DFT results

| compound | case | method | remark | result |
|---|---|---|---|---|
| silicon (100) surface (2×1) whose dimers each carry one hydrogen atom and one OH group, with all the groups on the same side of the row | surface Si atom (bonded to H and 2 Si, and to F of the adsorbate; 1.5 Å below the adsorbate-free surface's top heavy atom) beside reacted F2 (split into 2 × F (on Si)), coverage = 0.85/nm2 | r2SCAN ΔSCF on r2SCAN+rVV10 geometries | other products may be lower | binding energy Eb of the silicon 2p3/2 level with respect to the vacuum level of the surface without adsorbates (calibrated to one measured line) 104.90 eV; XPS chemical shift of Si 2p3/2 from the substrate component 1.33 eV; initial-state contribution to the substrate-referenced silicon 2p3/2 binding-energy shift 0.66 eV; screening component of the substrate-referenced silicon 2p3/2 binding-energy shift 0.67 eV |
| dried a-SiO2 with strained, exposed Si atoms and 1.4 free OH groups per nm² | surface Si atom (bonded to 3 O, and to C of the adsorbate; 1.4 Å below the adsorbate-free surface's top heavy atom) beside reacted AlMe3 (split into C2H6Al (on O) and CH3 (on Si)), coverage = 0.69/nm2 | HSE06 ΔSCF on r2SCAN+rVV10 geometries | its lab check passed, but had no case like this; one small patch, and a learned potential made the glass; the surface is metastable, as it has a lower form; other products may be lower | binding energy Eb of the silicon 2p3/2 level with respect to the vacuum level of the surface without adsorbates (calibrated to one measured line) 108.72 eV; XPS chemical shift of Si 2p3/2 from the substrate component -0.13 eV |